First-principles data

bare NiSi(010), in the setting Pnma, whose b is the shortest axis, surface Ni atom (bonded to H and 4 Si, and to C and B of the adsorbate; 0.2 Å above the adsorbate-free surface's top heavy atom) beside intact adsorbed BMe3, coverage 0.89 per nm² | r2SCAN on r2SCAN+rVV10 geometries (remark: the thin slab distorts; the surface is metastable, as it has a lower form) | initial-state Bader charge of Ni (no core hole): -0.29 e | Bader charge of Ni with the core hole (hole charge included): 0.07 e